DFT results

Formula  Symmetry  Case  Theory  Remark  Result
(2×1) structure of the clean Si0.75Ge0.25(001) surface  -  reaction BH3(g) → BH2* + H* (dissociative adsorption) at the two atoms of one dimer (bare Si and bare Si), 2.41 nm² cell  RPBE//r²SCAN+rVV10  not checked against measurements; one random arrangement of the alloy  adsorption energy before reaction (negative if bound) -1.63 eV; reaction energy relative to the separated reactants -1.57 eV
process SiBrI2(g) + e⁻ → SiBrI(g) + I⁺(g) + 2e⁻  -  -  r²SCAN-D4//ωB97X-D3(BJ)  not checked against measurements  reaction threshold energy from thermochemistry at 0 K 12.15 eV
a single Co adatom on one layer of pseudomorphic Cu on Mo(110)  -  -  transition-state theory on r²SCAN+rVV10  not checked against measurements; the adatom is metastable, as it's lower once it enters or rearranges the surface; it's partly embedded in the top layer; the added element's arrangement is assumed  adatom hop rate per path along the easy diffusion direction at 25 °C 250 s⁻¹; adatom hop rate per path along the easy diffusion direction at 100 °C 30000 s⁻¹; adatom hop rate per path along the easy diffusion direction at 250 °C 7.2e+06 s⁻¹; adatom hop rate per path along the easy diffusion direction at 400 °C 1.5e+08 s⁻¹
amorphous SiO2 with 4.1 OH per 100 Å² of surface  -  reaction [C2F3O2]* + MoO2Cl2 → Cl* + [C2F3O2]MoO2Cl at a full inhibitor layer of CF3COOH (bound by CF3COOH + OH* → C2O2F3* + H2O; 3.4 per nm²), 1.45 nm² cell, gas at 10 Pa  transition-state theory on HSE06-D3(BJ)//r²SCAN+rVV10  not checked against measurements; one patch of a glass that a learned potential made; the slab has a lower form; with estimated vibrations  log10 of the rate constant from the adsorbed state in s⁻¹ at 400 °C -1.8
nitrogen-on-oxygen substitutional defect in InGaZnO4 (amorphous)  -  at an O site originally bonded to Ga at 1.88 Å, Zn at 2.06 Å, Ga at 2.15 Å, In at 2.18 Å, Fermi level at the conduction band minimum, against ½N2 and ½O2  r2SCAN  a learned potential made the glass; not checked against measurements, and a related check on crystals missed; one site in one model; may include the glass's own relaxation  defect formation energy, q = -1 3.85 eV
gas-phase dissociative electron attachment e⁻ + PtMe → Pt + CH3⁻  -  -  CCSD(T)//ωB97X-D3(BJ)  not checked against measurements; a ground state's spin is unsure  reaction threshold energy from thermochemistry at 0 K 2.92 eV
calcium- and silicon-codoped wurtzite GaN, with 25% and 25% of cation sites occupied, respectively  -  stress-free, one quasi-random Ga24Ca12Si12N48 cell  LDA  not checked against measurements  squared thickness-mode coupling factor k_t² 6.0 %
peroxide center from intrinsic hole trapping (q = +2) in amorphous indium-gallium-zinc oxide with a metal atom ratio of 5:1:3  -  on atoms within a few Å of an O site at the top of the valence band, originally bonded to Zn at 2.00 Å, In at 2.09 Å, In at 2.14 Å, Fermi level at the conduction band minimum, against the perfect film  DD-PBE0  a learned potential made the glass; not checked against measurements, and a related check on crystals missed; one site in one model  defect formation energy, q = +2 3.09 eV
SiFI2 on Ni-terminated δ-Ni2Si(100), axes b < a < c  -  -  optB88-vdW//rev-vdW-DF2  the same calculation in rev-vdW-DF2 missed its lab check; some starts fell apart, so it may be short-lived  formation energy relative to HF(g), SiH4(g), HI(g) and H2(g) -5.06 eV
carbon-depositing step CCO* → CO* + C* on the (110) face of tungsten  -  -  harmonic transition-state theory on optB88-vdW//rev-vdW-DF2  the same calculation in rev-vdW-DF2 missed its lab check on barriers  log10(k1/s⁻¹), forward step, T = 200 °C 5.6; log10(k1/s⁻¹), forward step, T = 300 °C 7.0; log10(k1/s⁻¹), forward step, T = 400 °C 8.0; log₁₀(k_−1/s⁻¹), reverse step, per site with θ = 1 for each reacting adsorbate, T = 300 °C 4.2
amorphous In-Ga oxide (In:Ga = 1:5)  -  O atom (bonded to 3 Ga at 1.86 to 1.89 Å), defect-free, quenched sample 1  r²SCAN with semicore states  such values missed their lab check; a learned potential made the glass  ¹⁷O quadrupolar coupling constant C_Q 5.00 MHz
Mo3Si  Pm-3n  Mo on Si's site  r²SCAN + dilute-defect thermodynamics with r²SCAN vibrations  not checked against measurements  log10 of the equilibrium defect concentration per lattice site at 400 °C in the stoichiometric crystal -12.6; log10 of the equilibrium defect site fraction (per lattice site) at 400 °C, 0.2 at.% Mo excess -2.7; log10 of the equilibrium defect site fraction (per lattice site) at 400 °C, 0.2 at.% Si excess -22.5